Simulation summary

Compound & Space group & Method & Largest sphere-integrated spin magnetisation [μB] \\
\hline
InGa2MoO6 & C2/c & r²SCAN+U & 1.78 \\
Ba1 F12 Ir2 & P-1, #2 & r²SCAN+rVV10 & 0.84 \\